We ran MACE-MPA-0 (machine-learned potential) on MgCd3Se3Te (P3m1) and found that its enthalpy of formation is -0.73 eV atom⁻¹. When a substitutional Pt impurity at the Fe site in Ta2VFe (P4/mmm) (1 in 8) is calculated with PBEsol, the near-Fermi-level density of states (DOS, window half-width ≈ 0.4 eV) is 0.812 states/eV per atom, the spin polarization near E_F is 8.37 % and the largest local magnetic moment (spin contribution) is 0.620 Bohr magnetons. We ran r²SCAN on Sr4Mg3 (I4/mmm) and found that its enthalpy of formation is -0.01 eV atom⁻¹. When a neutral Co vacancy (14-fold site) in Fe5Co6Si (Immm) (24-atom cell) is calculated with HSE06, the near-Fermi-level density of states (DOS, window half-width ≈ 0.4 eV) is 0.137 states/eV per atom, the spin polarization near E_F is 66.97 %, the total spin moment m_s of the cell is 49 Bohr magnetons and the largest local magnetic moment (spin contribution) is 3.323 Bohr magnetons. When the (11-20) surface of InAl2PSb2 (P3m1) (10.7 Å film) is calculated with MS-B86bl, the calculated E_g^dir is 1.040 eV. We ran HSE06 on neutral C at an interstitial site in Ti6PtIn (Pm-3) (32-atom cell, from the pure elements) (remark: doubtful: it includes the strain energy of another functional's geometry) and found that its E_form is 0.69 eV. We ran rVV10 on an atomically thin sheet of MgPb2I6 (C2/m) (2 layers) and found that its electron affinity is 3.76 eV. We ran HSE06 on chalcopyrite AgAlSe2 (I-42d) and found that its lattice constant a is 6.011 Å and its lattice constant c is 10.98 Å. Experimentally, AgAlSe2 (I-42d) has a = 5.968, c = 10.77 Å (chalcopyrite, 298 K). When the (001) surface of Fe4Zn3 (I4/mmm) (10.0 Å film) is calculated with r²SCAN, the net spin moment is 1.43 Bohr magnetons per atom. When a substitutional Bi impurity at the Ca site in B1 calcia (1 in 16) is calculated with r²SCAN, the lattice constant a is 4.830 Å, the mean dopant–neighbour distance over the 6 closest atoms is 2.536 Å and the atomic volume change ΔΩ/Ω_0 is 2.220 %. We ran r²SCAN on HfAgCu4 (F-43m) and found that its near-Fermi-level density of states (DOS, window half-width ≈ 0.4 eV) is 0.422 states/eV per atom. When V2Pd8As (P-1) is calculated with PBEsol, the near-Fermi-level density of states (DOS, window half-width ≈ 0.4 eV) is 0.755 states/eV per atom. When a (100)-oriented surface of Sr4PbS5 (I4/mmm) (4.2 Å film) is calculated with GAM, the surface energy γ is 0.57 J/m². When MnFe2PdCo2 (P2/m) is calculated with PBEsol, the near-Fermi-level density of states (DOS, window half-width ≈ 0.4 eV) is 0.893 states/eV per atom, the spin polarization near E_F is -57.67 % and the largest local magnetic moment (spin contribution) is 3.408 Bohr magnetons. When W2MoVSe8 (Pmm2) is calculated with r²SCAN+rVV10, the lattice constant a is 3.306 Å, the b-axis lattice constant is 12.94 Å and the lattice constant c is 5.738 Å. We ran LDA on N substituting for Ge (site 1 of 2) in Ge3Si5 (I-42m) (1 in 12) (remark: doubtful: it includes the strain energy of another functional's geometry) and found that its substitutional energy is 0.82 eV. We ran r²SCAN on a neutral Zn vacancy in TaPd6Zn (P4/mmm) (32-atom cell, from the pure elements) and found that its E_form is 2.65 eV. When a substitutional Mn impurity at the Ir site in Ir4Cu3O12 (Im-3) (1 in 8) is calculated with PBEsol (remark: doubtful), the total spin moment m_s of the cell is 5.21 Bohr magnetons. When a (10-10)-oriented surface of Ta6Mo (R-3) (10.5 Å film) is calculated with PBEsol, the surface energy γ is 2.91 J/m². When neutral antisite S on the Se sublattice (next to 3 Hf) in HfTaS2Se2 (P3m1) (24-atom cell, from the pure elements) is calculated with rVV10, the E_form is -0.70 eV. When a (010)-oriented surface of ordered In0.25Al0.75P (Cm) (7.9 Å film) is calculated with HSE06, the surface energy γ is 0.78 J/m². We ran HISS on a (010)-oriented surface of CoAl2Si2 (C2/m) (7.3 Å film) and found that its near-Fermi-level density of states (DOS, window half-width ≈ 0.2 eV) is 0.192 states/eV per atom. We ran r²SCAN+SOC on CaCu6Si2 (P4/mmm) and found that its near-Fermi-level density of states (DOS, window half-width ≈ 0.4 eV) is 0.276 states/eV per atom. When PdAuAg6 (P-6m2) is calculated with PBEsol, the near-Fermi-level density of states (DOS, window half-width ≈ 0.4 eV) is 0.268 states/eV per atom.